First-principles data

Calculations on a neutral In vacancy defect in Ni4AuIn [F-43m, no. 216] (24-atom cell, from the pure elements) with HSE06 (remark: not the ground state; doubtful: it includes the strain energy of another functional's geometry) yield a formation enthalpy of 2.5 eV.
Calculations on a neutral Te-on-In antisite (site 2 of 2) in BiIn2SbTe6 [Cm] (30-atom cell, from the pure elements) with rVV10 yield a formation enthalpy of 0.9 eV.
Calculations on a neutral Ca vacancy defect in CaYAgCu [F-43m, no. 216] (32-atom cell, from the pure elements) with HSE06 (remark: doubtful: it includes the strain energy of another functional's geometry) yield a formation enthalpy of 1.9 eV.
Calculations on a neutral O vacancy defect (next to 4 Li and 2 Np) in Li4NpO5 [I4/m, no. 87] (30-atom cell, from the pure elements) with PBEsol (remark: doubtful) yield a formation enthalpy of 5.2 eV.
Calculations on a neutral Al vacancy in Ag6InAl [P4/mmm] (32-atom cell, from the pure elements) with r2SCAN+rVV10+SOC yield a formation enthalpy of 0.9 eV.
With r2SCAN, we obtain for a neutral H interstitial in Ba3AlSn2O9 [P-3m1] (30-atom cell, from the pure elements) a formation enthalpy of -1.7 eV.
Calculations on a neutral single vacancy (site 3 of 9) in Si (silicon) [P2_1/m, no. 11] (36-atom cell, from the pure elements) with PET-OMat-S (machine-learned potential) (remark: doubtful: the cell, or its vacuum, may be too small for this result) yield a formation enthalpy of 2.9 eV.
With OFR2, we obtain for a neutral C vacancy (next to 5 Ta and 1 Zr) in ZrTa3C4 [I4/mmm] (40-atom cell, from the pure elements) (remark: doubtful: it includes the strain energy of another functional's geometry) a formation enthalpy of 0.7 eV.
With PBEsol, we obtain for a neutral Ir vacancy defect in Mg5IrPt4 [P4/mmm, no. 123] (40-atom cell, from the pure elements) a formation enthalpy of 0.4 eV.
Calculations on a neutral Zn antisite on the Mg site in Mg2Cu3Zn [P6_3/mmc, no. 194] (36-atom cell, from the pure elements) with PET-MAD-S 1.6 (machine-learned potential) yield a formation enthalpy of 0.4 eV.
With r2SCAN, we obtain for a neutral Si vacancy defect (site 1 of 3) in SnSi5Ge6 [P2, no. 3] (24-atom cell, from the pure elements) a formation enthalpy of 2.6 eV.
With HSE06, we obtain for a neutral Rh antisite on the Fe site in BaFeRhP2 [I-4m2, no. 119] (25-atom cell, from the pure elements) (remark: doubtful: it includes the strain energy of another functional's geometry) a formation enthalpy of -2.3 eV.